DFT results

Compound; Space group; System; Theory; Result
Be3HgS2Se2; #25; -; r²SCAN; maximum first-shell Be–neighbour separation r_max 2.250 angstrom
CdZnBe10O12; #1; +2% biaxial strain parallel to (010); GGA-PBE; "maximum first-shell Be–neighbour separation r_max 1.915 angstrom; strain component in the direction normal to (010) -1.450 %"
SiS2-type beryllium chloride; -; -2% biaxial strain parallel to (100); r2SCAN+D3(BJ); "maximum first-shell Be–neighbour separation r_max 2.017 angstrom; strain component in the direction normal to (100) 1.560 %"